DFT results

Sc$_3$PuS$_4$ [R$\bar{3}$m] by DFT-r2SCAN -> enthalpy of formation -2.12 eV/atom
Hf3Ir2Zn3 [P-62m] by DFT-r2SCAN -> enthalpy of formation -0.58 eV/atom
BaCdGe [P63/mmc] by DFT-HSE06 -> calculated energy gap 0.00 eV
SrCa2PN [P4/mmm] by r2SCAN shifted to the HSE06 gap -> real part of the refractive index at 589 nm with the electric field perpendicular to c 2.93, refractive index n$_c$ at 589 nm 2.99
Mg$_6$Zn$_5$Sn [Immm] by DFT-r2SCAN -> ⟨q$_{Bader}$⟩(Mg) 1.50 e, ⟨q$_{Bader}$⟩(Zn) -1.45 e, ⟨q$_{Bader}$⟩(Sn) -1.74 e
Sr$_2$AgIrO$_6$ [P$\bar{1}$] by DFT-r2SCAN -> elastic constant C$_{24}$ 10.8 GPa, elastic constant C$_{25}$ 0.1 GPa, elastic constant C$_{26}$ -31.8 GPa, elastic constant C$_{34}$ 17.4 GPa, elastic constant C$_{35}$ 18.0 GPa, elastic constant C$_{36}$ -5.1 GPa
Sc6Ru5Rh [Immm] by DFT-r2SCAN -> Sc 3d partial density of states at the Fermi level per eV per Sc atom 0.40, Ru 4d partial density of states at the Fermi level per eV per Ru atom 0.52, Rh 4d partial density of states at the Fermi level per eV per Rh atom 0.26
RhCoY<sub>2</sub>B<sub>2</sub>N<sub>2</sub> [P-4m2, #115] by DFT-r2SCAN -> R(450 nm) 37 %, R(550 nm) 37 %, R(633 nm) 43 %, R(650 nm) 45 %
CaCu$_2$Au$_4$ [I4/mmm] by DFT-r2SCAN (remark: metallic, and in good metals electrons carry most of the heat) -> bulk-to-shear modulus ratio 4.90, longitudinal speed of sound 3.35 km/s, transverse wave speed c$_T$ 1.34 km/s, v$_m$ 1.52 km/s, Debye temperature (Θ$_D$) 174 K, minimum lattice thermal conductivity κ$_{min}$ 0.50 W/mK
Pt2GaSn [P21/m] by DFT-r2SCAN -> enthalpy of formation -0.65 eV/atom
Ba$_2$CuAs$_3$ [Fmmm] by r2SCAN+rVV10 -> Drude plasma energy ħΩ_p 2.32 eV, root-mean-square Fermi velocity 4.36 ×10⁵ m/s, interconnect figure of merit ρλ 42.7 ×10⁻¹⁶ Ω m², smallest principal plasma frequency 1.30 eV, largest intraband plasma frequency 2.79 eV, product of resistivity and electron mean free path along the most favourable axis 30.5 ×10⁻¹⁶ Ω m²
Li3NpPu2Te6 [C2/m] by r2SCAN+rVV10 -> depth of the opposite-spin VBM below the overall VBM 0.74 eV, fully spin-polarised energy range at the bottom of the conduction band 0.94 eV
barium cobalt arsenate [P$\bar{1}$] by r2SCAN+U -> energy above hull (E$_{hull}$) 72 meV/atom, crystal density 4.97 g/cm3
Ag$_2$CuPSe$_4$ [I$\bar{4}$] by r2SCAN + spin-orbit coupling -> r2SCAN band gap with spin-orbit coupling 0.58 eV
AcSeCl [Pnma] by r2SCAN+rVV10 -> EFG tensor eigenvalue V$_{zz}$ for Ac 3.90 ×10²¹ V/m², η$_Q$(Ac) 0.25, EFG tensor eigenvalue V$_{zz}$ for Se -5.61 ×10²¹ V/m², η$_Q$(Se) 0.04, EFG tensor eigenvalue V$_{zz}$ for Cl 3.78 ×10²¹ V/m², η$_Q$(Cl) 0.14
LiUBr$_6$ [C2] by r2SCAN+rVV10 -> electron density-of-states effective mass 18 m0, effective conduction band density of states (300 K) 1.9e+21 cm^-3, ΔE to next CB (same spin) 0.01 eV, m$_{dh}$* 27 m0, valence-band effective DOS at 300 K 3.4e+21 cm^-3, energy offset ΔE to the next same-spin valence band 0.26 eV
Co<sub>6</sub>Ge<sub>6</sub>Tm [P6/mmm] by DFT-r2SCAN -> Bader volume averaged over Tm sites 13.4 Å³, Bader volume averaged over Co sites 11.5 Å³, Bader volume averaged over Ge sites 14.8 Å³
SrPt$_3$Ga$_4$ [P4/mmm] by DFT-r2SCAN -> G-modulus 23.9 GPa, elastic modulus (E) 66.9 GPa, Poisson's ratio σ 0.40, crystal density 10.3 g/cm3, modulus of hydrostatic compression 109 GPa, universal anisotropy 0.68
C$_4$H$_8$CrO$_5$ [C2/c] by r2SCAN+U+rVV10 -> ⟨q$_{Bader}$⟩(Cr) 1.47 e, ⟨q$_{Bader}$⟩(H) 0.21 e, ⟨q$_{Bader}$⟩(C) 0.81 e, ⟨q$_{Bader}$⟩(O) -1.27 e
InNb$_4$S$_8$ [P6$_3$/mmc] by DFT-r2SCAN -> occupation n_5s per In atom 1.0, occupied In 5s band centre relative to E$_F$ -7.05 eV, occupation n_5p per In atom 1.5, occupation n_4d per Nb atom 4.1, occupation n_3p per S atom 4.4, occupied S 3p band centre relative to E$_F$ -3.69 eV
ScAl$_2$F$_9$ [P$\bar{3}$m1] by DFT-r2SCAN -> effective mass of electrons 29.00 m0
Ag5Zn4In [P4/mmm] by DFT-r2SCAN -> Ag 4d partial density of states at the Fermi level per eV per Ag atom 0.034, Zn 3d partial density of states at the Fermi level per eV per Zn atom 0.004, In 5s partial density of states at the Fermi level per eV per In atom 0.15, In 5p partial density of states at the Fermi level per eV per In atom 0.31
Fe$_4$Rh$_3$Ir [Pmmm] by DFT-r2SCAN -> cell volume per atom 13.4 A^3/atom
Sc$_3$Rh$_2$Ga$_3$Ge [P$\bar{6}$2m] by DFT-r2SCAN -> L* (CIELAB colour) 78, CIELAB a* 0.00, b* coordinate in CIELAB colour space 4, CIE 1976 a,b chroma 4